crystal  system  theory  remark  log10(k/s⁻¹) for barrier crossing from the adsorbed state at 25 °C  log10(k/s⁻¹) for barrier crossing from the adsorbed state at 250 °C  log10(k/s⁻¹) for barrier crossing from the adsorbed state at 600 °C
(100) face of silicon in the 2×1 reconstruction, with each dimer passivated by one NH₂ and one H and NH₂ confined to one side of the row  etch step (*Si)2(*SiH)Si(NH2) + H2O(g) + H2O(g) → (*Si)2(*SiH)Si(OH) + H2O(g) + NH3(g) (H2O replacing NH2, with a second H2O as the proton's relay), computational cell spanning 1.18 nm² in the surface plane  transition-state theory on HSE06-D3(BJ)//r2SCAN+rVV10  r2SCAN+rVV10 missed its lab check on barriers  -4.3  1.9  5.1